Calculated properties

CH3C(O)2CHC(C)O adsorbed on Mo(110) was studied in r²SCAN+rVV10//rev-vdW-DF2 (remark: the same calculation in rev-vdW-DF2 missed its lab check), where its formation energy (against CH4(g), H2O(g) and H2(g)) equals 3.24 eV.
Ti(NH3)I3 on the N/Ti-terminated (100) surface of TiN was studied in r²SCAN+rVV10//rev-vdW-DF2 (remark: the same calculation in rev-vdW-DF2 missed its lab check), where its formation energy (against Ti(s), HI(g), NH3(g) and H2(g)) equals -7.91 eV.
O interstitial in amorphous In-Ga-O (In:Ga = 1:5) (peroxide configuration when the defect charge is 0, one O coordinated to Ga at 1.93 and 2.01 Å, the other to Ga at 1.94 and 2.18 Å, Fermi energy at the conduction band edge, relative to ½O2) was studied in r2SCAN meta-GGA (remark: a learned potential made the glass; not checked against measurements, and a related check on crystals missed; one site in one model), where its formation energy (charge 0) equals 0.91 eV and its formation energy (charge -2) equals -1.59 eV.
Within optB88-vdW//rev-vdW-DF2, SiCl2SiCl3 on Si-terminated TiSi(210) (b < c < a setting) (remark: the same calculation in rev-vdW-DF2 missed its lab check) is found to have a formation energy (against HCl(g), SiH4(g) and H2(g)) of -6.25 eV.